Computed values

According to r2SCAN+U, the (10-14) surface of Al2NiGeO6 (R3) has a specific surface energy of 1.67 J m-2.
At the r2SCAN+rVV10 level, the (20-21) surface of ArHgXe34 (P-6m2) shows a specific surface energy of 0.07 J m-2.
According to r2SCAN meta-GGA, the (100) surface of cubic strontium titanate (Pm-3m) has a specific surface energy of 1.35 J m-2.
According to r2SCAN meta-GGA, the (001) surface of GaNaSi (P4/nmm) has an E_vac − E_F of 2.45 eV.
According to r2SCAN meta-GGA, ZnPd2Si (P2_1) has a calculated density of 9.05 g cm⁻³, a formation energy with respect to competing phases of 18 meV per atom, a cohesive energy of 4.11 eV atom⁻¹ and an electronic DOS g(E_F) of 0.22 per eV per atom.
According to r2SCAN, harmonic, Pd4LaBaGeSi3 (P2_1/m) has a r2SCAN wavenumber of the lowest Γ-point optical phonon (negative when imaginary) of 17 cm-1, a highest zone-centre mode frequency from r²SCAN, neglecting LO–TO splitting of 362 cm-1, a lowest phonon frequency at cell-doubling wave vectors from r2SCAN (negative values denote imaginary modes) of -27 cm-1, a phonon ω_min (r2SCAN, negative if imaginary, else 0) of -27 cm-1 and a r²SCAN maximum phonon frequency ω_max of 364 cm-1.
At the r2SCAN meta-GGA level, the (201) surface of MgSiB2 (P42/mmc) shows a specific surface energy of 1.16 J m-2.
At the r2SCAN meta-GGA level, TcPbO3 (Imma) shows an atomic volume of 12.6 Å^3/atom.
At the r2SCAN meta-GGA level, AlMgCaPN4 (I-4) shows an atomic volume of 11.2 Å^3/atom.
According to r2SCAN+rVV10, Na6O9S2 (Fm-3m) has a G of 25 GPa and an E-modulus of 64 GPa.
According to r2SCAN meta-GGA, Ti2Si (Pnma) (remark: the magnetic order is undecided) has a largest atomic magnetic moment of 0.60 μB, a magnetic polarization J of 0.00 T, an abs(P(E_F)) of 0.00 % and an E(lowest non-FM order) − E(FM) of -1 meV per magnetic atom.
At the r2SCAN meta-GGA level, BiY3O7 (Cmcm) shows a bulk modulus K of 157 GPa.
At the r2SCAN meta-GGA level, the (010) surface of BeCa2N2 (Ibam) shows a specific surface energy of 0.77 J m-2.
At the r2SCAN meta-GGA level, MnCrTaSi6 (I4mm) shows an atomic volume of 12.6 Å^3/atom.
Experimentally, Y3Sc2Ga3O12 (Ia-3d) has a density of 5.2 g/cm³ (garnet, single crystal, undoped). At the DFT (PBEsol) level, yttrium scandium gallium garnet (YSGG) shows a calculated density of 5.24 g cm⁻³ and a formation energy with respect to competing phases of -16 meV per atom.
According to r2SCAN meta-GGA, Al8ScLu3 (R3m) has an atomic volume of 18.8 Å^3/atom.
At the r2SCAN+rVV10 level, GeMoAs23Te24Se23 (P1) shows an E_form of -0.03 eV atom⁻¹.
At the HSE06 hybrid DFT level, OsSeS (P2_13) shows a theoretical minimum direct energy gap of 0.87 eV and a theoretical E_gap with SO coupling of 0.46 eV.
According to HSE06 hybrid DFT, sodium orthoniobate (C2/m) has a theoretical band gap of 5.62 eV.
According to RPBE, the (110) surface of ZnCaLi4 (Cmmm) (remark: on the LiCa side of (110), next to Ca and Li) has an activation barrier E_a for N2(ads) dissociation calculated with the RPBE functional of 1.01 eV.
At the r2SCAN meta-GGA level, the (001) surface of hafnium(IV) nitride (Pnma) shows a valence band maximum below the vacuum level of 5.43 eV.
According to r2SCAN meta-GGA, TiMg2O3 (P-6m2) has a bulk modulus K of 193 GPa.
According to r2SCAN meta-GGA, the (112) surface of Ru2Cr2La3SrO12 (P1) has a specific surface energy of 1.45 J m-2.
At the r2SCAN+rVV10 level, Sn2Ru10Ti5Si3 (C2/m) shows a total magnetic moment per atom of 0.00 Bohr magnetons per atom.